Computed values

Task: estimate the DFT-HSE06 result for S incorporated on the O sublattice complexed with the Cu interstitial in monoclinic hafnia (charge 0, spin 1/2, on the O site with 3 Hf at a mean 2.08 Å, about C1 symmetry, nucleus: O with 1 Cu at 1.98 Å and 3 Hf at 2.10 to 2.18 Å, 1.98 Å from the atom with the most spin) (remark: this charge is never the stable one).
Answer: isotropic ¹⁷O hyperfine coupling a -26.6 MHz, axial ¹⁷O hyperfine coupling b (A∥ = a + 2b) -9.33 MHz, quadrupole coupling eQVzz/h of ¹⁷O -1.73 MHz, field-gradient asymmetry η 0.55, net spin on the atom (in its Voronoi cell) 0.059 electrons and net s spin on the atom (in its PAW sphere) 0.003 electrons

Q: What does r2SCAN on HSE06 geometries give for Ga on Al's site next to Ga on Al's site in α-Al2O3 (space group R-3c) (charge -1, spin 1/2, about C1 symmetry, nucleus: O with 2 Al at 1.79 to 1.86 Å and 2 Ga at 1.99 to 2.00 Å, 2.0 Å from the atom with the most spin) (remark: this charge is never the stable one; in a test radical the isotropic part was over 25% off the all-electron value)?
A: The isotropic ¹⁷O hyperfine coupling a is -186 MHz and the axial ¹⁷O hyperfine coupling b (A∥ = a + 2b) is -15.7 MHz.